Si3N4 film on the Si(111) substrate, Si atom (bonded to 4 N at 1.69 to 1.76 Å; 5.3 Å into the amorphous Si3N4 from the interface) in a stack / r2SCAN ΔSCF on HSE06 geometries (remark: atoms' shifts narrowly missed their lab check; one small model of the interface; the frozen core made Si's shifts 12% too large in test molecules; includes this model's interface dipole) / core-level shift (CLS) of Si 2p from its mean binding energy at interior sites of the silicon layer: 2.34 eV
H-terminated Si(111) (one H per surface Si atom), reaction Si-H* + Si2Cl6 → Si-Si(SiCl3)Cl2* + HCl (ligand exchange on a hydrogen-ended surface; SiCl3 = trichlorosilyl), simulation box cross-sectional area: 1.15 nm2 / r2SCAN+rVV10 / length of the new Si-Si bond in the product: 2.37 Å
reaction dmpd* + O* → CH3C(CH2)CHC(CH2)CH2* + OH* on Ru(10-15), dmpd: 2,4-dimethylpentadienyl / rev-vdW-DF2 (remark: this method missed its lab check) / transition-state energy relative to the separately adsorbed reactants: 1.76 eV
SrTiO3 (perovskite), stress-free, space group Cc, pseudocubic axes a ≤ b ≤ c / PBEsol on r2SCAN+rVV10 geometries (remark: not checked against measurements; its symmetry isn't settled) / mean Z*_aa(O): -3.23 e / site-averaged b-axis Born effective charge of oxygen: -3.24 e / site-averaged BEC of O along c: -3.24 e
PH3 adsorbed on Co/Si-terminated CoSi2(110) / rev-vdW-DF2 (remark: this method missed its lab check) / E_ad (negative = bound): -1.38 eV
a-In-Zn-O (cation ratio In:Zn = 1:1), O atom (neighbours Zn at 1.96 Å (which has 4 O), Zn at 2.02 Å (4 O), In at 2.26 Å (5 O), In at 2.27 Å (6 O); 2.52 Å from the defect) at an O vacancy (charge +2; the missing O was bonded to 2 In and 1 Zn; nearest metals In at 2.1 Å, Zn at 2.2 Å, In at 2.3 Å, Zn at 2.9 Å and In at 2.9 Å) / r2SCAN with half a core hole (remark: such values missed their lab check; a learned potential made the glass) / O K-edge XANES onset shift (same atom, with defect minus without): -0.29 eV / centre-of-gravity shift of the O K-edge absorption spectrum with respect to the same atom in the defect-free cell: -0.20 eV
H adatom on the Mo(110) surface with an initial C areal density of 9.1 nm⁻², slab area 1.75 × 10⁻¹⁴ cm² per cell / optB88-vdW//rev-vdW-DF2 (remark: the same calculation in rev-vdW-DF2 missed its lab check on clean surfaces; the surface itself rearranges; the layer rearranges into a lower form than its reference; may include a further rebuilding of the surface; the clean surface's cell may differ in width) / ΔE_ads relative to the clean surface (positive = weaker adsorption): -0.60 eV
4H-SiC (P63mc), C on Si's site next to F on C's site, 4H polytype, charge -1, Cs symmetry / PBEsol at r2SCAN's lattice / interatomic distance d_C–C from the defect C, averaged over 3 adjacent C atoms: 1.584 angstrom / fluorine–silicon bond distance in the defect center: 1.633 angstrom
β-Si3N4(0001) surface terminated with 6.0 OH nm⁻² and 6.0 NH nm⁻², reaction O-H* + HfCp2Me2 → O-Hf(C5H5)Me2* + CpH (HfCp2Me2 = bis(cyclopentadienyl)dimethylhafnium), 1.50 nm² of surface per supercell / r2SCAN+rVV10 (remark: the slab has a lower form) / Bader net atomic charge of the reacting O at the saddle point: -1.52 e / Bader net atomic charge of the reacting H at the saddle point: 0.30 e / Bader net atomic charge of the reacting Hf at the saddle point: 2.23 e
the reaction SiCl3CH3* → CH3* + SiCl3* on Si-terminated C54-TiSi2(111) / harmonic transition-state theory on r2SCAN+rVV10//rev-vdW-DF2 (remark: the same calculation in rev-vdW-DF2 missed its lab check on barriers) / log10 of the forward rate constant in s⁻¹ at 200 °C: -12.8 / log10 of the forward rate constant in s⁻¹ at 300 °C: -8.3 / log10 of the forward rate constant in s⁻¹ at 400 °C: -5.1 / log10 of the backward rate constant in site⁻¹ s⁻¹ at 300 °C and unit coverages: -9.0 / log10 of the fraction of gas-phase collisions with the surface that lead to reaction at 300 °C: -21.3
AlN(10-10) slab with each top Al terminated by a single OH and each top N by a single H, surface O atom (bonded to Al, and to Hf of the adsorbate; level with the adsorbate-free surface's top heavy atom) beside the adsorbed product of the step O-H* + HfCl4 → O-HfCl3* + HCl, 1.08 nm⁻² coverage / HSE06 ΔSCF on r2SCAN+rVV10 geometries (remark: its lab check passed, but had no case like this; the surface is metastable, as it has a lower form; the product may have lower forms) / binding energy E_b of the oxygen 1s level with respect to the vacuum level of the surface without adsorbates (calibrated to one measured line): 535.44 eV
the gas-phase reaction Ni(thd)2 → Ni(thd) + thd, thd: 2,2,6,6-tetramethyl-3,5-heptanedionato / r2SCAN-D4//PBE0-D3(BJ) (remark: not checked against measurements; a ground state's spin is unsure) / DH_298 (bond dissociation enthalpy): 414.5 kJ/mol
TiN (Fm-3m), B step (close-packed, with a triangular microfacet) on the N-ended (111) surface, unreconstructed, one layer high, from the vicinal (221) surface with terraces 8.6 Å wide, second lowest-energy edge termination in PBEsol at midway chemical potentials, whose least coordinated atom is N with 2 neighbours, with 0.33 more N atoms per period than the crystal and its terraces would have / DFT (PBEsol) (remark: the same calculation in r2SCAN+rVV10 missed its lab check; may include a rearrangement that the flat terrace's cell can't make; the unreconstructed terrace may be unstable against steps) / step formation energy per period at chemical potentials midway between the elemental limits: 2262 meV / step line energy at the midpoint of the chemical potential range bounded by the pure elements: 759.7 meV/Å / ledge energy per edge period in equilibrium with a pure titanium reservoir: 2910 meV / ledge energy per edge period in equilibrium with a pure nitrogen reservoir: 1614 meV
tantalum carbide (No. 225), Mo(Ta) center / r2SCAN meta-GGA (remark: not checked against measurements) / E_sol(Mo), μ_Mo = E_bulk(Mo), μ_Ta = E_bulk(Ta): 1.61 eV
the aqueous cleavage of the Zr-N bond of ZrF3-NHZr(OH)3 (a cluster model of the oxidised surface of a nitride of Zr) by acid hydrolysis with H3O⁺, 3 further explicit waters, etchant at 1 mol/L, hydrolysis / ωB97M-V/SMD//B3LYP-D4 (remark: this method missed its lab check; the change with temperature is unreliable; the metal has fewer neighbors than in many solids, so may react far more easily than its film; the metal may hold too few waters; ωB97M-V's barriers on metals are below measured ones; forms with a further bridge, which can be much lower, were left out) / Δ‡G at 80 °C (greatest increase from the reactants or any preceding local minimum): 52.5 kJ/mol / per-bond log10 TST rate (rate in s⁻¹) for 1 M etchant at T = 80 °C: 5.1 / Δ‡G at 160 °C (greatest increase from the reactants or any preceding local minimum): 53.2 kJ/mol / per-bond log10 TST rate (rate in s⁻¹) for 1 M etchant at T = 160 °C: 6.5
SnAgLu (No. 186), structure optimized with r2SCAN / r2SCAN with spin–orbit coupling + Boltzmann transport with a constant mean free path (remark: the same calculation in r2SCAN missed its lab check; the mean Hall coefficient's sign depends on the scattering that is assumed; so anisotropic that a polycrystal's value can lie far from the mean) / ordinary low-field Hall coefficient R_H for B ∥ a at 295 K (negative for electrons): -19.9 ×10⁻¹⁰ m³/C / ordinary Hall resistivity per unit field ρ_H/B at 295 K for weak B along c (negative for electron-like conduction): 0.757 ×10⁻¹⁰ m³/C / ordinary ⟨R_H⟩ (295 K, B → 0, orientation average): -13.0 ×10⁻¹⁰ m³/C